Calculated properties

r2SCAN-L gives CrB2 [R-3m, no. 166] (in the unit cell of MoB2) a density of states within about 0.2 eV of the Fermi level of 0.558 states/eV per atom.

r2SCAN-L predicts that Ca6Al2N [C2/m, no. 12] has a density of states within about 0.2 eV of the Fermi level of 1.092 states/eV per atom.

HISS predicts that AuNi3 [Pm-3m, no. 221] has a density of states within about 0.2 eV of the Fermi level of 0.630 states/eV per atom, a spin polarisation near the Fermi level of -77.02 % and a largest spin moment on one atom of 0.902 μB.

r2SCAN gives MnSnS4 [P2/m, no. 10] a density of states within about 0.2 eV of the Fermi level of 0.044 states/eV per atom, a spin polarisation near the Fermi level of 35.57 % and a largest spin moment on one atom of 3.206 μB.